Simulation summary

CoSi2/Si(001) stack, with Ag segregated at the interface by r²SCAN -> specific interface energy γ_i 1.32 J/m2
ScAg4/Si(111) stack by r²SCAN -> specific interface energy γ_i 0.38 J/m2
ScRu/4H-SiC(000-1) stack by r²SCAN -> specific interface energy γ_i 1.12 J/m2
Ru on CdTe(110) by r²SCAN -> specific interface energy γ_i 1.84 J/m2
Re/GaSb(110) stack by r²SCAN -> specific interface energy γ_i 1.41 J/m2
YAu on ZnTe(110) by r²SCAN -> specific interface energy γ_i -0.47 J/m2
CoGa3/β-Ga2O3(001) stack by r²SCAN -> specific interface energy γ_i 1.05 J/m2
ZrGa/Si(110) stack by r²SCAN -> specific interface energy γ_i 0.09 J/m2
Ni2Ga3/InAlAs2(001) stack by r²SCAN -> specific interface energy γ_i 1.30 J/m2
Mg2Au/Ge(001) stack by r²SCAN -> specific interface energy γ_i 0.66 J/m2
Zr/AlAs(110) stack by r²SCAN -> specific interface energy γ_i -0.61 J/m2
HfZn2/Si(001) stack by r²SCAN -> specific interface energy γ_i 0.36 J/m2
YIn3/AlSb(001) stack by r²SCAN -> specific interface energy γ_i -0.08 J/m2
C49-TiSi2/AlP(001) stack by r²SCAN -> specific interface energy γ_i 0.55 J/m2
TiAl2 on 3C-SiC(110) by r²SCAN -> specific interface energy γ_i 2.46 J/m2
Ni/AlGaN2(000-1) stack by r²SCAN -> specific interface energy γ_i 2.32 J/m2
Zr2Ga/AlGaN2(000-1) stack by r²SCAN -> specific interface energy γ_i -0.71 J/m2
W/CdSe(000-1) stack by r²SCAN -> specific interface energy γ_i 1.75 J/m2
TaIr on SiGe(001) by r²SCAN -> specific interface energy γ_i 0.66 J/m2
Zr6FeAl2/β-Ga2O3(001) stack by r²SCAN -> specific interface energy γ_i -2.74 J/m2
ErSi/Ge(110) stack by r²SCAN -> specific interface energy γ_i -0.53 J/m2
Nb3Ga2/AlGaSb2(001) stack by r²SCAN -> specific interface energy γ_i 1.21 J/m2
Ti2AlN/ZnS(001) stack by r²SCAN -> specific interface energy γ_i -1.02 J/m2
VB2/6H-SiC(0001) stack by r²SCAN -> specific interface energy γ_i 1.36 J/m2